Within MS1, Sn_Mg (11-fold site) in CuAg2Mg4 (R-3m) (1 in 16) (remark: doubtful: it includes the strain energy of another functional's geometry) is found to have a substitution energy of -0.23 eV.
As_Ge (site 1 of 2) in Rh2MgSrGe2 (P4mm) (1 in 8) was studied in r2SCAN, where its substitution energy equals -0.22 eV.
Si_Ge in orthorhombic magnesium germanium nitride (Pna21) (1 in 8) was studied in SCAN (remark: doubtful: it includes the strain energy of another functional's geometry), where its substitution energy equals -2.60 eV.
Bi_S in CuAu-type copper indium disulfide (1 in 16) was studied in MS0 (remark: doubtful: it includes the strain energy of another functional's geometry), where its substitution energy equals 2.16 eV.
Sn substituting for Al (9-fold site) in PdAl3 (Pnma) (1 in 24) was studied in r2SCAN+SOC (remark: doubtful: it includes the strain energy of another functional's geometry), where its substitution energy equals 0.68 eV.
Ag substituting for Pt (next to 4 Al and 8 Pt) in ScPt6Al (P4/mmm) (1 in 24) was studied in HSE06, where its substitution energy equals 0.83 eV.
Fe_Co in Pd2CoSc3 (P4/mmm) (1 in 4) was studied in PBEsol, where its substitution energy equals 0.34 eV.
Within r2SCAN, O_H (site 1 of 3) in Rb4FrH5 (Immm) (1 in 15) is found to have a substitution energy of -1.33 eV.
Within PBEsol, Ge_Al in AlZnMg6 (P-6m2) (1 in 6) is found to have a substitution energy of -0.42 eV.
Te_Ti in TiSn2O4 (P42/mbc) (1 in 4) was studied in HSE06 (remark: doubtful: it includes the strain energy of another functional's geometry), where its substitution energy equals 8.05 eV.
Within HSE06, Hf_Pb (6-fold site) in lead tetroxide (P42/mbc) (1 in 12) (remark: doubtful: two programs disagree under PBEsol) is found to have a substitution energy of -8.10 eV.
Within HSE06, V substituting for Hf in Hf6O (R-3) (1 in 24) (remark: doubtful: it includes the strain energy of another functional's geometry) is found to have a substitution energy of 1.34 eV.
Zn_Si in ditantalum silicide (I4/mcm) (1 in 8) was studied in BEEF-vdW, where its substitution energy equals 1.58 eV.
Cd_In in Ga5InS6 (P3m1) (1 in 4) was studied in r2SCAN+D3(BJ)-ATM, where its substitution energy equals 1.43 eV.
Within PBEsol, Ga_Ge in strontium orthogermanate (P21/c) (1 in 4) is found to have a substitution energy of 2.11 eV.
Within LDA, I_S (site 3 of 8) in Sn3NbS8 (P3m1) (1 in 24) (remark: doubtful: it includes the strain energy of another functional's geometry) is found to have a substitution energy of 0.31 eV.
W substituting for Ta in TiTa2Mo (Immm) (1 in 18) was studied in r2SCAN, where its substitution energy equals -0.10 eV.
Within r2SCAN, Ga substituting for Al (5-fold site) in LaPdAgAl2 (Cmme) (1 in 12) is found to have a substitution energy of -0.01 eV.
Within PBEsol, Pd_Cu in stannite-type CdCu2GeTe4 (1 in 8) is found to have a substitution energy of 0.08 eV.
Within r2SCAN+D3(BJ)-ATM, P substituting for Se (site 1 of 5) in HfSSe (P1) (1 in 10) (remark: doubtful: it includes the strain energy of another functional's geometry) is found to have a substitution energy of 2.33 eV.
V substituting for Ti in Cr2TiTa2C5 (R3m) (1 in 4) was studied in r2SCAN (remark: not the ground state), where its substitution energy equals 1.19 eV.
Mg_Zn (6-fold site) in Zn2Sc (P63/mmc) (1 in 24) was studied in HSE06, where its substitution energy equals 0.64 eV.
Within PBEsol, As substituting for Au (4-fold site) in Ni3Au3Te8 (R-3m) (1 in 6) is found to have a substitution energy of 0.60 eV.
Within MACE-MPA-0 (machine-learned potential), N_P in NiAs-type aluminum monophosphide (P63/mmc) (1 in 24) is found to have a substitution energy of -0.38 eV.
Within r2SCAN+rVV10, N_B in Rh2ThB2C (I4/mmm) (1 in 10) (remark: doubtful: it includes the strain energy of another functional's geometry) is found to have a substitution energy of 2.48 eV.
A K-on-Rb substitution (site 1 of 2) in hexagonal Rb2Mo3As3 (P-6m2) (1 out of 8) was studied in HSE06, where its substitution energy equals 0.06 eV.
As_N (site 4 of 8) in Sc5Y3N8 (Cm) (1 in 16) was studied in LDA (remark: doubtful: it includes the strain energy of another functional's geometry), where its substitution energy equals 4.91 eV.
Within r2SCAN, Si_As (site 4 of 4) in AlGa7P4As4 (P3m1) (1 in 12) is found to have a substitution energy of 1.64 eV.
Sb substituting for Te (site 2 of 3) in SnSiTe3 (P-1) (1 in 18) was studied in HSE06 (remark: doubtful: it includes the strain energy of another functional's geometry), where its substitution energy equals 1.27 eV.
Ta substituting for Ti in Ti2Ru (I4/mmm) (1 in 18) was studied in PET-OMAD-S (machine-learned potential), where its substitution energy equals 0.14 eV.
Si_In (next to 8 In and 4 Sn) in Sn4In3 (I4/mmm) (1 in 15) was studied in r2SCAN (remark: doubtful: it includes the strain energy of another functional's geometry), where its substitution energy equals 1.04 eV.
Within PBEsol, Ti_Ge in orthorhombic perovskite zinc metagermanate (1 in 8) is found to have a substitution energy of -4.25 eV.